DFT results

Y4Ir7Ga6 in Im-3m by r2SCAN => average Bader volume of Y 13.6 Å³, average Bader volume of Ir 21.5 Å³, average Bader volume of Ga 14.6 Å³
TlCuOsO5 in C2/c by r2SCAN+U => average Bader volume of Tl 22.7 Å³, average Bader volume of Cu 12.2 Å³, average Bader volume of Os 9.6 Å³, average Bader volume of O 13.0 Å³